First-principles data

Calculations on the V_S[0] defect (site 2 of 2) in rhombohedral TaS2H (No. 160) (28-atom cell, from the pure elements) with DFT-LDA (remark: doubtful: it includes the strain energy of another functional's geometry) yield a defect formation energy of 3.01 eV.

With DFT (PBEsol), we obtain for a neutral Co vacancy in HfCoAl5 (P4/mmm) (28-atom cell, from the pure elements) a defect formation energy of 2.29 eV.

With SevenNet-0 (machine-learned potential), we obtain for the P_Sb[0] defect (site 1 of 3) in orthorhombic Ga3In3PSb5 (No. 25) (24-atom cell, from the pure elements) a defect formation energy of -0.13 eV.

Calculations on the V_N[0] defect (next to 2 Hf and 4 Ti) in monoclinic MoTi4HfN6 (No. 12) (36-atom cell, from the pure elements) with BEEF-vdW (remark: doubtful: it includes the strain energy of another functional's geometry) yield a defect formation energy of 2.68 eV.